formula; space group; theory; threshold energy for direct absorption of 1 per micrometer [eV]; calculated excess of the optical onset over the energy gap [eV]; threshold energy for direct absorption of 10 per micrometer [eV]; direct contribution to the absorption coefficient at 589 nm [per μm]; ideal solar conversion efficiency of a 0.5 micron thick PV cell without phonon-assisted absorption [%]
CsBSe3; P21/c; r2SCAN+rVV10 shifted to the HSE06 gap; 2.88; 0.24; 3.11; 0.00; 5.8
NbCl₄F; P1̄; r2SCAN+rVV10 shifted to the HSE06 gap; 3.78; 0.08; 3.93; 0.00; 0.4
RbFrI₂; R3̄m; r2SCAN shifted to the HSE06 gap+SOC; 4.40; 0.03; 5.24; 0.00; 0.0
CoSrF₄; Ama2; r2SCAN+U shifted to the HSE06 gap; 6.11; 1.13; 7.28; 0.00; 0.0